When chalcopyrite MgSiAs2 (space group I-42d) (+3.6% shear strain between [001] and [100]) is calculated with SCAN, the strain energy is 4.502 meV atom⁻¹ and the shear stress is 1.724 GPa.

We ran DFT (r2SCAN) on La2 O2 P1 Sb1 Zn2 (space group P4mm, no. 99) (+3% uniaxial strain along [100]) and found that its strain energy is 7.436 meV atom⁻¹ and its uniaxial stress (tension positive) is 3.922 GPa.

When Al2 Ga1 In1 N4 (space group P-42m, no. 111) (-1% biaxial strain in the (001) plane) is calculated with DFT (r2SCAN), the strain energy is 1.925 meV atom⁻¹ and the mean biaxial stress (tension positive) is -2.622 GPa.

When In3AlP2As2 (space group Amm2) (+1.5% uniaxial strain along [001]) is calculated with r²SCAN+D3(BJ), the strain energy is 1.112 meV atom⁻¹ and the uniaxial stress (tension positive) is 0.957 GPa.

We ran MS0 on Ge1 Hf2 (space group I4/mcm, no. 140) (+4.5% uniaxial strain along [100]) and found that its strain energy is 24.34 meV atom⁻¹ and its uniaxial stress (tension positive) is 8.928 GPa.

When Al1 In2 N4 Sc1 (space group R-3m, no. 166) (+1.2% biaxial strain in the (0001) plane) is calculated with DFT (r2SCAN), the strain energy is 4.547 meV atom⁻¹ and the mean biaxial stress (tension positive) is 5.601 GPa.

When Br2 Cd1 I2 Pb1 (space group C2/m, no. 12) (+1.12% shear strain between [010] and [001]) is calculated with r²SCAN+D3(BJ), the strain energy is 0.168 meV atom⁻¹ and the shear stress is 0.133 GPa.

When Mg2SiO4 (magnesium orthosilicate) (space group P-3m1, no. 164) (+3% biaxial strain in the (0001) plane) is calculated with rigid-ion Morse (force field), the strain energy is 11.29 meV atom⁻¹ and the mean biaxial stress (tension positive) is 5.225 GPa.

We ran DFT (PBEsol) on NiPtCu8 (space group P4/m) (+1.6% biaxial strain in the (001) plane, other dimensions held) and found that its strain energy is 6.905 meV atom⁻¹ and its mean biaxial stress (tension positive) is 5.691 GPa.

We ran PBEsol+D3(BJ) on Ba2 Lu1 O6 P1 (space group Fm-3m, no. 225) (+0.8% biaxial strain in the (001) plane) and found that its strain energy is 1.514 meV atom⁻¹ and its mean biaxial stress (tension positive) is 2.686 GPa.

When N2 Sc1 Y1 (space group Pmmn, no. 59) (-0.75% biaxial strain in the (001) plane) is calculated with PET-OMat-S+D3(BJ) (machine-learned potential), the strain energy is 1.831 meV atom⁻¹ and the mean biaxial stress (tension positive) is -3.089 GPa.

We ran GFN1-xTB (tight binding) on CuPt-ordered GaAlAs2 (space group R3m) (+1.5% biaxial strain in the (0001) plane, other dimensions held) and found that its strain energy is 4.441 meV atom⁻¹ and its mean biaxial stress (tension positive) is 1.984 GPa.

We ran CHGNet 0.3.0 (machine-learned potential) on AgAlSe2 (silver aluminum selenide) (space group P3m1, no. 156) (+1.5% uniaxial strain along [1-100], other dimensions held) (remark: doubtful: this method may have relaxed the cell to another structure than the given one) and found that its strain energy is -16.01 meV atom⁻¹ and its uniaxial stress (tension positive) is -2.017 GPa.

When Sr2GeO4 (strontium orthogermanate) (space group I4/mmm, no. 139) (+0.5% biaxial strain in the (001) plane) is calculated with PET-MAD-S 1.6 (machine-learned potential), the strain energy is 0.433 meV atom⁻¹ and the mean biaxial stress (tension positive) is 1.054 GPa.

When CaAl2S4 (calcium thioaluminate) (space group R-3m, no. 166) (+3% shear strain between [1-100] and [0001]) is calculated with r²SCAN+D3(BJ), the strain energy is 0.950 meV atom⁻¹ and the shear stress is 0.473 GPa.

We ran DFT (PBEsol) on ZnCN2 (space group R-3m) (-0.8% biaxial strain in the (11-20) plane) and found that its strain energy is 1.487 meV atom⁻¹ and its mean biaxial stress (tension positive) is -2.381 GPa.

When Mg1 Ni2 Zr1 (space group Fm-3m, no. 225) (+1.5% shear strain between [001] and [110]) is calculated with PET-MAD-S 1.6 (machine-learned potential), the strain energy is 0.512 meV atom⁻¹ and the shear stress is 0.756 GPa.

When Fe2 Os1 P8 Ru1 (space group C2/m, no. 12) (-1% uniaxial strain along [001]) is calculated with DFT (r2SCAN), the strain energy is 2.004 meV atom⁻¹ and the uniaxial stress (tension positive) is -4.753 GPa.

We ran PET-OMAD-S+D3(BJ) (machine-learned potential) on SnGeSe4 (space group C2/m) (+1.5% biaxial strain in the (100) plane, other dimensions held) (remark: doubtful: it relaxed to a cell whose proportions differ from the given one's by over 8%) and found that its strain energy is 4.630 meV atom⁻¹ and its mean biaxial stress (tension positive) is 2.217 GPa.

When Lu1 Na1 Po2 (space group R-3m, no. 166) (+1.6% uniaxial strain along [11-20]) is calculated with vdW-DF-C09, the strain energy is 1.357 meV atom⁻¹ and the uniaxial stress (tension positive) is 0.830 GPa.

When Cl2 Cs2 F4 Pt1 (space group I4/mmm, no. 139) (-1% uniaxial strain along [001]) is calculated with DFT (PBEsol), the strain energy is 0.095 meV atom⁻¹ and the uniaxial stress (tension positive) is -0.130 GPa.

When β-silicon nitride (+0.5% biaxial strain in the (0001) plane) is calculated with TM, the strain energy is 0.813 meV atom⁻¹ and the mean biaxial stress (tension positive) is 2.811 GPa.

When Al4 As3 Ga1 P2 (space group I-4m2, no. 119) (+1.5% uniaxial strain along [110]) is calculated with DFT (r2SCAN), the strain energy is 1.364 meV atom⁻¹ and the uniaxial stress (tension positive) is 1.353 GPa.

When Al1 As1 Ga1 Sb1 (space group Pmm2, no. 25) (-0.8% biaxial strain in the (001) plane) is calculated with MACE-MPA-0 (machine-learned potential), the strain energy is 0.778 meV atom⁻¹ and the mean biaxial stress (tension positive) is -0.588 GPa.

When Cu1 F1 Se1 Sr1 (space group P4/nmm, no. 129) (-1% uniaxial strain along [110]) is calculated with DFT (PBEsol), the strain energy is 0.375 meV atom⁻¹ and the uniaxial stress (tension positive) is -0.689 GPa.

When tetragonal zirconia (-1% uniaxial strain along [001]) is calculated with DFT-LDA, the strain energy is 1.392 meV atom⁻¹ and the uniaxial stress (tension positive) is -3.515 GPa.

We ran DFT (r2SCAN) on Cd1 S2 Te3 Zn4 (space group R3m, no. 160) (+1.6% biaxial strain in the (10-10) plane, other dimensions held) and found that its strain energy is 5.262 meV atom⁻¹ and its mean biaxial stress (tension positive) is 1.949 GPa.

We ran DFT (PBEsol) on Al2 As3 Ga1 (space group I-4m2, no. 119) (+2.4% biaxial strain in the (110) plane, other dimensions held) and found that its strain energy is 12.24 meV atom⁻¹ and its mean biaxial stress (tension positive) is 3.475 GPa.

When B1 magnesium oxide (+1% uniaxial strain along [001]) is calculated with rigid-ion Morse (force field), the strain energy is 0.681 meV atom⁻¹ and the uniaxial stress (tension positive) is 2.252 GPa.

When 9R-barium ruthenate (-3.6% uniaxial strain along [11-20], other dimensions held) is calculated with DFT (PBEsol), the strain energy is 11.37 meV atom⁻¹ and the uniaxial stress (tension positive) is -7.878 GPa.

We ran PET-OMat-S (machine-learned potential) on Ag1 Ga2 Li1 Te4 (space group I-4, no. 82) (+3.6% uniaxial strain along [110], other dimensions held) and found that its strain energy is 6.500 meV atom⁻¹ and its uniaxial stress (tension positive) is 1.768 GPa.

When wurtzite cadmium sulfide (space group P63mc, no. 186) (+3% biaxial strain in the (0001) plane) is calculated with DFT (r2SCAN), the strain energy is 12.18 meV atom⁻¹ and the mean biaxial stress (tension positive) is 2.640 GPa.